DFT results

formula; case; method; remark; initial-state Si 2p binding-energy shift (relative to the mean line inside the Si0.75Ge0.25) [eV]
SiO₂ on Si₀.₇₅Ge₀.₂₅(110) biaxially strained to the Si lattice constant; model's only Si atom bonded to three O and one H in the amorphous SiO2 in a stack; PBEsol on HSE06 geometries; "atoms' shifts narrowly missed their lab check; one small model of the interface; the frozen core made Si's shifts 12% too large in test molecules; includes this model's interface dipole"; 0.61